SiF4 + AlH3 → SiHF3 + AlH2F TS (ligand exchange, gas phase), S = 0 pathway by ωB97X-D3(BJ) => d(Al–F) of the forming bond 1.83 Å, Mayer bond order of the incipient Al···F bond 0.56
an intermediate of the gas-phase ligand exchange AlF3 + AlCl3 → AlClF2 + AlCl2F, singlet, with both the old and the new bonds by ωB97X-D3(BJ) => d(Al–F) for the bond broken by the reaction 1.79 Å, Mayer bond order of the reaction's scissile Al–F bond 0.62, d(Al–Cl) for the bond broken by the reaction 2.27 Å, Mayer bond order of the reaction's scissile Al–Cl bond 0.69, r_Al–Cl (bond formed during the reaction) 2.24 Å, bond order (Mayer) of the Al–Cl bond formed on going from reactants to products 0.71
an intermediate of the gas-phase ligand exchange MoO2F2 + AlH(CH3)2 → MoH(O)2F + Al(CH3)2F, singlet, with both the old and the new bonds by ωB97X-D3(BJ) => r_Al–F (bond formed during the reaction) 1.80 Å, bond order (Mayer) of the Al–F bond formed on going from reactants to products 0.61
product complex of the gas-phase ligand exchange TiF4 + Al(N(CH3)2)3 → Ti(N(CH3)2)F3 + Al(N(CH3)2)2F, spin-zero state by ωB97X-D3(BJ) => r_Al–F (bond formed during the reaction) 1.67 Å, bond order (Mayer) of the Al–F bond formed on going from reactants to products 1.04